When TlInCuCl2Br2 (I4mm) is calculated with GGA-PBEsol, the volume is 25.2 Å³ per atom.

When HfTa2AlC4 (P1) (ordering with P1 symmetry, 58% of pairs unlike) is calculated with GGA-PBEsol, the volume is 11.0 Å³ per atom.